Sn2SeS (space group Pm, no. 6) by RPA@r2SCAN (remark: doubtful: it includes the strain energy of another functional's geometry) -> ΔH_mix relative to SnSe (Cmcm) and SnS (Cmcm) 3.283 meV per atom
Sn4Se3S (space group Cm, no. 8) by M06-SX (remark: doubtful: it includes the strain energy of another functional's geometry) -> ΔH_mix relative to SnSe (Cmcm) and SnS (Cmcm) -0.857 meV per atom